Compound, System, Functional, Remark, Result
"alpha-cristobalite SiO2 (101) surface, single silanol coverage 4.9 /nm²", "reaction O-H* + SiMe3Cl + H2O → O-SiMe3* + HCl + H2O (first ligand exchange), 1.63 nm² cell", r2SCAN+rVV10, this method missed its lab check on barriers, E_a from the adsorbed state 1.16 eV; transition-state energy relative to the separated reactants -0.15 eV; backward barrier from an intermediate 1.14 eV
H-terminated Si(111), "reaction Si3H8(g) + H* → SiH3* + Si2H6(g) (exchange with a surface group; the molecule's Si atom gives one of its own H atoms to the leaving group, and takes the surface's) at a surface Si atom, 1.15 nm² cell", ωB97M-V//r2SCAN+rVV10 with a CCSD(T) cluster correction, not checked against measurements; a higher saddle may lie on the way, "E_a from the adsorbed state 1.90 eV; transition-state energy relative to the separated reactants 1.51 eV; backward barrier from the adsorbed products 2.13 eV; overall reaction barrier, maximum energy rise from any state to a subsequent state, including product desorption 1.90 eV"